Calculated properties

formula, space group, system, method, result, expt.
FeCo₂Ga, "Cmmm, #65", under biaxial strain of +1% in the (001) plane, GGA-PBEsol, cell length a 5.671 angstrom; cell length b 11.43 angstrom; length of lattice vector c 2.833 angstrom; ρ_calc 8.803 g/cm³; mean nearest-neighbour (NN) spacing 2.440 angstrom; minimum first-shell distance around Fe 2.427 angstrom, -
Ta₃VO₁₀, "Pm, #6", under biaxial strain of +0.8% in the (001) plane, r²SCAN, cell length a 3.927 angstrom; cell length b 3.821 angstrom; length of lattice vector c 12.63 angstrom; ρ_calc 6.606 g/cm³; mean nearest-neighbour (NN) spacing 1.844 angstrom; minimum first-shell distance around V 1.602 angstrom, -
Hf₃ZrO₈, "P4̄2m, #111", uniaxial strain ε = +0.5% along [001], GGA-PBE, cell length a 5.085 angstrom; length of lattice vector c 5.268 angstrom; ρ_calc 9.200 g/cm³; mean nearest-neighbour (NN) spacing 2.061 angstrom; minimum first-shell distance around O 2.055 angstrom; longest center-to-vertex distance in the O coordination polyhedron 2.082 angstrom, -
SnZrO₃, "Pm3̄m, #221", -, GGA-PBEsol, cell length a 4.121 angstrom; ρ_calc 6.121 g/cm³; mean nearest-neighbour (NN) spacing 2.231 angstrom, -
1T-titanium diselenide, -, external pressure of 4 GPa, PBE+D3(BJ), cell length a 3.415 angstrom; length of lattice vector c 5.661 angstrom; ρ_calc 5.978 g/cm³; mean nearest-neighbour (NN) spacing 2.516 angstrom; minimum first-shell distance around Ti 2.516 angstrom; longest center-to-vertex distance in the Ti coordination polyhedron 2.516 angstrom, "TiSe2 (P-3m1) at ambient pressure: a = 3.534 Å; TiSe2 (hexagonal, P-3m1) at ambient pressure: density 5.26 g/cm³"
Pb₅C₃Ge₂, "R3m, #160", -, GGA-PBE, cell length a 3.774 angstrom; length of lattice vector c 58.42 angstrom; ρ_calc 8.414 g/cm³; mean nearest-neighbour (NN) spacing 2.488 angstrom; minimum first-shell distance around Pb 2.311 angstrom; longest center-to-vertex distance in the Pb coordination polyhedron 2.953 angstrom, -
delta′-dititanium nitride, "I4₁/amd, #141", -, GGA-PBEsol, cell length a 4.108 angstrom; length of lattice vector c 8.775 angstrom; ρ_calc 4.923 g/cm³; mean nearest-neighbour (NN) spacing 2.031 angstrom; minimum first-shell distance around Ti 2.031 angstrom; longest center-to-vertex distance in the Ti coordination polyhedron 2.060 angstrom, "a = 4.144, c = 8.787 Å (δ'); Ti2N (P42/mnm): density 4.91 g/cm³ (X-ray density)"
TbNi4C, P6/mmm, -, GGA-PBE, cell length a 5.008 angstrom; length of lattice vector c 6.760 angstrom, -